First-principles data

r²SCAN+rVV10 predicts that h-BN monolayer (free-standing) with a divacancy, plus one Si atom (at its lowest-energy site) (remark: bonds of the sheet break open) has a net spin moment of 0.00 μB.
LAK on r²SCAN geometries predicts that an O atom (bonded to 4 In; 3.19 Å from the defect) at interstitial H (charge +1; as a hydroxyl; nearest metals In at 2.7 Å, Zn at 2.7 Å, Zn at 2.8 Å, In at 2.8 Å and In at 2.9 Å) in amorphous indium gallium zinc oxide with an atomic ratio of In:Ga:Zn = 4:1:1 (remark: such values missed their lab check; a learned potential made the glass) has a quadrupole coupling C_Q of ¹⁷O of -2.85 MHz.
r²SCAN molecular dynamics predicts that the Ga primary knock-on atom (PKA) in GaP (space group F-43m) (144-atom simulation box at 0 K, individual trajectory at recoil energy 13.1 eV, 4 bonded P neighbours, impulse along [-1 1 0.2] at 43° to the direction towards one of them, Ga atom 3.8 Å forward along the recoil axis and 0.5 Å off it) has a number of vacant Ga sites left of 1, a number of vacant P sites left of 0.00, a number of atoms left out of place (interstitial, shifted or on another element's site) of 1, a number of atoms that took a like atom's site of 0.00 and a final distance of the struck atom from its site of 4.6 Å.
r²SCAN+rVV10 + transition-state theory with a kT/h prefactor gives non-defect Si-O bond near the interface of a-SiO2 covered by a-Al2O3 (0.4 Å into the amorphous Al2O3 from interface 1, total charge 0, reaction: among the atoms of Si-O + a free H atom, a step that breaks Al-O, Al-O and Al-O and forms Al-O and O-H) (remark: one path at one site in one model; a more direct path may be much lower; not checked against measurements) a log10 of the zero-point-corrected forward rate per second (at 125 °C) of -8.7, a log10 of the zero-point-corrected forward rate per second (at 400 °C) of 0.3, a log10 of the zero-point-corrected reverse rate per second (at 125 °C) of 10.1 and a log10 of the zero-point-corrected reverse rate per second (at 400 °C) of 11.5.
CCSD(T)//ωB97X-D3(BJ) predicts that gas-phase dissociative attachment (e + Ni(CO)2(N2) → N2 + Ni(CO)2⁻) (remark: not checked against measurements; some of this molecule's thresholds have a large triples correction; spin-contaminated) has a thermochemical threshold energy at 0 K of 0.31 eV.
DFT-PBEsol gives the band of the Si-O stretch of OH bonded to Si (mixed with the motion of the slab's own bonds; the highest in wavenumber of 3 such; one mode per cell) at the reacting site after the step O-H* + SiPh(OMe)3 → O-SiPh(OMe)2* + MeOH on α-cristobalite SiO2(101) with 4.9 single silanols per nm² (1.6 nm² cell) (remark: not checked against measurements; another conformer than in r2SCAN+rVV10; the product may have lower forms) an infrared intensity (per cell, field normal to the surface) of 15 km/mol.
DFT-HSE06 predicts that Ni substituting for La (Ni_{La}) in hexagonal La2O3 (M_tot = 6 μ_B at q = +3, M_tot = 5 μ_B at q = +2) (remark: the same atoms are lower as another defect; the spin is unsure; from an extrapolated curve; such values missed their lab check) has a relaxation energy (charge +3, from the geometry of charge +2) of 0.94 eV and a Huang Rhys factor (charge +3, from the geometry of charge +2) of 33.
r²SCAN with HSE06 band edges predicts that Fe substituting for Y (Fe_{Y}) in rhombohedral YOF (remark: less sure for a partly filled d or f shell; the host's gap may be too narrow; this method missed its lab check) has a transition level above valence band (0/-1) of 3.95 eV, a transition level below conduction band (0/-1) of 2.69 eV, a transition level above valence band (-1/-2) of 5.62 eV and a transition level below conduction band (-1/-2) of 1.01 eV.
rev-vdW-DF2 predicts that atomic Cl adsorbed on Si-terminated TaSi2(10-12) precovered with 7.9 CH3 per nm² (1.53 nm² cell) (remark: this method missed its lab check on clean surfaces; the surface itself rearranges; the layer has a lower arrangement that the search missed) has an adsorption energy (negative if bound) of -3.64 eV and a change in adsorption energy from the clean surface (positive if weaker) of -0.01 eV.
r²SCAN with semicore states predicts that an In atom (bonded to 5 O at 2.07 to 2.34 Å) in amorphous In-Ga-Zn oxide (In:Ga:Zn = 1:3:6) (defect-free, quenched sample 7) (remark: such values missed their lab check, which had only other elements; a learned potential made the glass) has a quadrupole coupling C_Q of ¹¹⁵In of 235 MHz.
HSE06 ΔSCF on r²SCAN geometries predicts that a Ga atom (with a share of the trapped electrons; neighbours O at 1.91, 1.91 and 1.94 Å; nearest metal Ga at 2.45 Å; 1.66 Å from the defect) at an O vacancy holding one H (charge -1; as H on metal; the missing O was bonded to 3 Ga; nearest metals Ga at 1.5 Å, Ga at 1.7 Å, Ga at 2.0 Å, Ga at 3.1 Å and Ga at 3.3 Å) in Ga2O3 (amorphous) (remark: not checked against measurements; a learned potential made the glass; metals trap two of the electrons; without the cell's charged background, about 0.2 eV higher per unit of positive charge) has a core-level Ga 2p binding-energy shift (relative to its element's mean in the defect-free film) of -0.75 eV.
r²SCAN+rVV10 gives the etch step HF(g) → F (on 1 Ti) + H (on 1 O), with the surface's Ti-F formed (HF splitting its H-F bond, starting over Ti and O) on (001) face of fluorinated anatase TiO2 with a terminal F coverage of 4.7 per nm² (1.28 nm² surface cell) (remark: not checked against measurements) an adsorption energy before reaction (negative if bound) of -0.36 eV and a reaction energy (from the separated reactants to the product) of -0.92 eV.
DFT-r2SCAN predicts that a N interstitial complexed with Si substituting for Ga (N_{i}–Si_{Ga}) in wurtzite GaN (charge +1, Cs symmetry, local vibrational mode: the 2nd highest of 11, shared by the defect's N and Si) has a harmonic wavenumber of 897 cm-1, a harmonic wavenumber (¹⁵N in place of ¹⁴N at the defect's N) of 879 cm-1, a harmonic wavenumber (³⁰Si in place of ²⁸Si at the defect's Si) of 890 cm-1 and a harmonic wavenumber (¹⁵N in place of ¹⁴N at an N 1.35 Å from the defect's N) of 895 cm-1.
LAK on r²SCAN geometries gives a Ga atom (bonded to 4 O; 3.85 Å from the defect) at an O vacancy with one H 3.9 Å away (charge -1; as H on metal; the missing O was bonded to 2 Ga and 1 Zn; the metals nearest to the vacant site are Ga at 1.3 Å, Ga at 2.1 Å, In at 2.1 Å, Ga at 3.3 Å and Ga at 3.4 Å) in amorphous indium gallium zinc oxide with an atomic ratio of In:Ga:Zn = 1:2:1 (remark: such values missed their lab check; a learned potential made the glass; metals trap two of the electrons, and in HSE06 such forms are almost never as stable as charge +1) a quadrupole coupling C_Q of ⁷¹Ga of 11.4 MHz.
PBE0-D3(BJ)//ωB97X-D3(BJ) predicts that gaseous Zr(OMe)4(NHMe2) (name: (dimethylamine)tetramethoxozirconium) (remark: not checked against measurements; DFT may falsely share the charge between the ion's pieces) has an adiabatic ionization energy (the cation is in loosely held pieces) of 7.50 eV.
DFT-r2SCAN gives Ag on Al's site in wurtzite AlN (space group P63mc) (net spin 3 μB at charge +1 and 2 μB at charge 0) (remark: such energies were too low in their lab check) a vertical emission energy if radiative (electron capture at charge +1) of 3.86 eV, a vertical photoionization energy (electron release from charge 0) of 4.75 eV, a vertical emission energy if radiative (hole capture at charge 0) of 0.16 eV and a vertical photoionization energy (hole release from charge +1) of 1.05 eV.
DFT-r2SCAN gives substitutional boron on an tantalum site in a-Ta40W35Si25 (average over sites) (remark: not checked against measurements; a learned potential made the glass; only 2 sites gave a value) a substitution energy (against bulk B and bulk Ta) of 1.89 eV.
harmonic transition-state theory on r²SCAN+rVV10//rev-vdW-DF2 gives RuAl(110), Al/Ru-terminated: cyclo[C(CC)CCHCHCH]* → cyclo[C(CC)CCCHCH]* + H* (remark: the same calculation in rev-vdW-DF2 missed its lab check on barriers; the slab's lower magnetic state isn't used) a log10 of the forward rate constant in s⁻¹ (200 °C) of 5.3, a log10 of the forward rate constant in s⁻¹ (300 °C) of 6.7, a log10 of the forward rate constant in s⁻¹ (400 °C) of 7.7 and a log10 of the backward rate constant in s⁻¹ (300 °C, per site at unit coverages) of 4.7.
rev-vdW-DF2//r²SCAN+rVV10 predicts that the reaction HF(g) → HF(surface, split or whole) on Ge(110)-H surface (one H on each top Ge atom) at an adsorbed HF coverage of 0.7 per nm² (1.36 nm² surface cell) (remark: r2SCAN+rVV10 missed its lab check on metals; a rebuilt layer, which a real surface needn't reach) has a mean reaction energy (from zero up to this coverage) of 0.17 eV.
non-spin-polarized r²SCAN+rVV10//rev-vdW-DF2 in VASP predicts that the dissociation of adsorbed SiCl2CH2CHCH2 to adsorbed CH2CHCH2 and SiCl2 on CoSi2(110) (remark: the same calculation in rev-vdW-DF2 missed its lab check; these minima needn't be the lowest) has a forward barrier from the local minimum just before the transition state of 0.871 eV and a reverse barrier from the local minimum just after the transition state of 0.028 eV.
DFT (LDA) gives Sc-substituted polar orthorhombic HfO2 with Sc on 12.5% of cation sites and 3.12% of the O sites vacant to compensate it (coherent with the (001) plane of the polar phase at -2% biaxial strain, in its own most stable orientation, one SQS supercell (Hf28Sc4O62)) (remark: not checked against measurements) a shortest edge of the pseudocubic cell of 4.887 Å, a middle edge of the pseudocubic cell of 5.051 Å and a longest edge of the pseudocubic cell of 5.183 Å.
DFT-PBEsol predicts that Fe diffusion along the coincidence interface of Cu(111) with β-Si3N4(0001) (surface cell ratio 9:1, misorientation 0°, ε1 = -0.3% and ε2 = -0.3% in Si3N4) (remark: the same calculation in r2SCAN missed its lab check; an idealized interface) has a migration barrier of the pair of substitutional Fe and a vacancy on Cu sites (along [-101]) of 1.31 eV and a migration barrier of the pair of substitutional Fe and a vacancy on Cu sites (along [1-21]) of 1.31 eV.
r²SCAN+rVV10 on rev-vdW-DF2 geometries gives an ordered monolayer of the amine C10H6F17N (R-NH2 → RNH2*, R = 1H,1H,2H,2H-perfluorodecyl) on bare tetragonal SrTiO3(001), SrO-ended (remark: this kind of calculation missed its lab check) a packing density with the lowest energy per molecule (out of 1.65, 2.2 and 3.3) of 1.65 molecules/nm².
r²SCAN+rVV10 gives the reaction Si-O + HCl → Si-Cl + H-O of one molecule with one Si-O bond in Si40O70 model of amorphous SiOₓ with x = 1.75 (at one 1.62 Å bond picked as typical, with the attacked Si bonded to 3 O and 1 Si, and the leaving O to 2 Si at an angle of 156° to the bond, with the molecule beside it, before it reacts) (remark: the glass is a bond-switching model) a Bader charge of the attacked Si of 2.39 e, a Bader charge of the leaving O of -1.63 e, a Bader charge of the molecule's Cl of -0.32 e and a Bader charge of the transferred H of 0.32 e.
r²SCAN+rVV10 gives hydroxylated α-Al2O3(1-102), with 4.1 terminal OH and 4.1 bridging OH per nm², after replacing 8.2 OH per nm² by F (1.22 nm² surface cell) (remark: a rebuilt layer, which a real surface needn't reach; from a provisional projection; the starting surface has a lower form) a mean ICOHP of the intact back bonds to O before the modification (surface Al bonded to 1 F of the added atoms) of -4.61 eV and a mean ICOHP of the intact back bonds to O after the modification (surface Al bonded to 1 F of the added atoms) of -4.74 eV.
RPBE ΔSCF on r²SCAN+rVV10 geometries predicts that an O atom (in CO; bonded to C; O-C 1.21 Å) of the adsorbed product of the step Co(C5H5)(CO)* → Co(C5H5)* + CO* (earlier: CoCp(CO)2 dissociates at its bond to CO) on bare Al(111) slab (coverage 0.91 × 10¹⁴ cm⁻²) (remark: its lab check passed, but had no case like this; the product may have lower forms) has a core-level O 1s binding energy (from the Fermi level, calibrated to one measured line) of 530.20 eV.
RPBE on r²SCAN geometries predicts that Ge on Al's site in ScAl (space group Pm-3m) (rich limits set by the pure elements or spontaneous vacancies, ignoring other compounds) (remark: not checked against measurements) has a solution energy (Sc-rich, Ge from bulk Ge) of -0.94 eV and a solution energy (Al-rich, Ge from bulk Ge) of -0.08 eV.
rev-vdW-DF2 predicts that SiH3CH3* on Si-terminated tetragonal WSi2(112) with O* preadsorbed at 12.9 nm⁻² (surface cell area 1.24 nm²) (remark: this method missed its lab check on clean surfaces; the surface itself rearranges; may include a further rebuilding of the surface) has an adsorption energy (negative if bound) of -0.58 eV.
optB88-vdW//rev-vdW-DF2 gives the reaction Rh(acac)(cod)* → Rh(acac)* + cod* on Rh(111) precovered with 5.7 CO per nm² (1.57 nm² cell, acac: acetylacetonate, cod: 1,5-cyclooctadiene) (remark: the same calculation in rev-vdW-DF2 missed its lab check on clean surfaces' barriers; the clean surface's value is doubtful; only an estimate, as no saddle converged; it binds differently on the clean surface) an energy of the transition state less that on the clean surface, both relative to the gas of 0.44 eV.
r²SCAN + harmonic transition-state theory predicts that a Si dangling bond (backed by three Si, a centre of the Pb family) near the interface of SiO2 on pseudomorphic Si0.75Ge0.25(110) with the in-plane lattice constant of Si (0.7 Å into the Si0.75Ge0.25 from interface 2, total charge 0, reaction: Si-H → H in one of that atom's back bonds) (remark: one path at one site in one model; only H's modes are counted, with one too many at the saddle; no tunnelling; the same calculation in HSE06 missed its lab check) has a kinetic isotope effect on the forward rate, hydrogen over deuterium (at 125 °C) of 1.2 and a kinetic isotope effect on the forward rate, hydrogen over deuterium (at 400 °C) of 1.1.
HSE06-D3(BJ)//r²SCAN+rVV10 predicts that the reaction N-Zr(NMe2)3* + N2H4 → N-Zr(NMe2)2(NHNH2)* + HNMe2 (co-reactant's ligand exchange; following N-H* + Zr(NMe2)4 → N-Zr(NMe2)3* + HNMe2; the grafted Zr is bonded to one NH and one NH2 of the surface) on β-Si3N4(0001) terminated with 6.0 NH2 and 6.0 NH groups per nm² (1.50 nm² supercell) (remark: r2SCAN+rVV10 missed its lab check on barriers) has an activation barrier (from the adsorbed state) of 1.14 eV, a transition-state energy (relative to the separated reactants) of 0.28 eV and a reverse barrier (from the adsorbed products) of 0.43 eV.
r²SCAN with a full core hole predicts that an O atom (neighbours Ga at 1.82 Å (which has 4 O), In at 2.15 Å (6 O), In at 2.16 Å (6 O), In at 2.56 Å (6 O)) in amorphous In-Ga oxide (In:Ga = 2:1) (defect-free, quenched sample 5, 1 eV broadening, energy scale calibrated to ZnO's measured peak) (remark: not checked against measurements; a learned potential made the glass) has a peak cross-section of the O K-edge absorption (1st of 3 peaks) of 1.09 Mb, a peak cross-section of the O K-edge absorption (2nd of 3 peaks) of 0.69 Mb and a peak cross-section of the O K-edge absorption (3rd of 3 peaks) of 0.86 Mb.